Computed values

Within HSE, beryllium at the carbon position in 4H-silicon carbide (lowest formation energy configuration for each q) (remark: not checked against measurements) is found to have a change in formation energy at a hydrostatic volume change of -1.5% (charge -1, Fermi level at the valence band top) of 212 meV, a change in formation energy at a hydrostatic volume change of +1.5% (charge -1, Fermi level at the valence band top) of -212 meV, a change in formation energy at -2% biaxial strain in the (001) plane (charge -1, Fermi level at the valence band top) of 306 meV, a change in formation energy at -1% strain under uniaxial stress along [100] in the most favourable orientation (charge -1, Fermi level at the valence band top) of -58 meV and a change in formation energy at +1% strain under uniaxial stress along [100] in the most favourable orientation (charge -1, Fermi level at the valence band top) of -173 meV.
Within r2SCAN on HSE06 geometries, a niobium interstitial defect in diamond cubic silicon (Fd-3m) (charge +1, spin 1, about C3v symmetry, nucleus: Nb with 10 Si at 2.44 to 2.81 Å, part of the defect and with the most spin) (remark: sensitive to the k-mesh) is found to have a net spin on the atom (in its Voronoi cell) of 0.735 electrons.